Computed values

Compound, Symmetry, Method, Remark, Energy of mixing from Sn and Ge in the I41/amd structure [meV/atom]
SnGe₇ (tin germanide), I-42m, HISS, doubtful: the cell and its end members may not have kept one structure, 19.86